Simulation summary

Compound & Case & Theory & Remark & Ionisation energy I from bulk E$_{v}$ (mean of top and bottom faces) [eV] \\
\hline
unsupported (001) nanosheet comprising 4 cationic layers of orthorhombic Pbcn-HfO$_{2}$ & indexed with a = 4.9 Å, b = 5.7 Å, c = 5.2 Å, no adsorbates & HSE06 on r2SCAN+rVV10 geometries & this method missed its lab check; the k-mesh can miss a band edge & 8.43 \\